Calculations on cubic AcH2 (actinium dihydride) (No. 225) with r²SCAN yield a density of 7.34 g/cm³, an energy above competing phases of -12 meV/atom, a cohesive energy of 3.42 eV/atom and a states at Fermi level of 0.29 per eV per atom. In experiments on AcH2 (Fm-3m), the density is 8.35 g/cm³ (298 K).
Calculations on hexagonal SrAlSi (No. 194) with GGA-PBEsol yield a density of 3.27 g/cm³ and a states at Fermi level of 0.43 per eV per atom.
Calculations on cubic KPaO3 (No. 221) with r²SCAN yield a density of 6.39 g/cm³, an energy above competing phases of -63 meV/atom and a cohesive energy of 6.52 eV/atom.
Calculations on rhombohedral AlGeSe (No. 166) with vdW-DF-cx yield a density of 4.08 g/cm³.